Calculations on a (101̄0)-oriented Sc₆Sn₂Si surface (P6̄2m) (thickness t = 19.9 Å) with HSE06 yield an E_vac − EF of 3.61 eV.

With optB88-vdW, we obtain for the (101) surface of PdAuAl4 (P4/mmm) (6.9 Å film) an E_vac − EF of 4.47 eV.

With HSE06, we obtain for the (11-20) surface of Zr2AlN (R-3m) (6.4 Å film) an E_vac − EF of 2.96 eV.

With HSE06, we obtain for the (110) surface of Pd5Au4Bi (P4/mmm) (7.1 Å film) (remark: doubtful: the cells may differ in a second way, such as a distortion that only some of them made, so their differences needn't come from the stated change) an E_vac − EF of 4.96 eV.